Within HSE12s, the (100) surface of Mn₂CoAl₂B₂ in #65 (4.3 Å thick) is found to have a net magnetic moment of 1.21 μB per atom.

Within r2SCAN+rVV10, the (112̄0) surface of PbSnSSe in #160 (6.3 Å thick) (remark: doubtful: the cells may differ in a second way, such as a distortion that only some of them made, so their differences needn't come from the stated change) is found to have a surface energy of 0.55 J/m².

Hf₂NbB₆ in #191 was studied in OFR2, where its formation energy equals -0.94 eV per atom.

Within OFR2, an As-for-Se substitution (As(Se)) in Cu₃NbS₃Se in #160 (1 out of 4) (remark: doubtful: it includes the strain energy of another functional's geometry) is found to have a substitution energy of 1.73 eV.

Neutral Ge on the Zn site (Ge(Zn)) in Rh₂ZnGe in #225 (32-atom cell, chemical potentials of the pure elements) was studied in r2SCAN+SOC, where its formation energy equals 1.13 eV.

Within LDA, a neutral N interstitial (Nᵢ) in YIrAsO in #129 (32-site supercell) is found to have a density of states within about 0.4 eV of the Fermi level of 0.228 states/eV per atom.

Within r2SCAN+D3(BJ), the (112̄0) surface of MgCd₂ZnSe₄ in #156 (10.5 Å thick) (remark: doubtful: it includes the strain energy of another functional's geometry) is found to have a surface energy of 0.47 J/m².

Within HSE06, Sr₂NiAuAl₄ in #6 is found to have a computed band gap of 0.00 eV.